tetragonal Ge1 O4 Ti1 (space group P-4m2), in the HfGeO4 lattice / MS2 / theoretical energy gap: 1.5 eV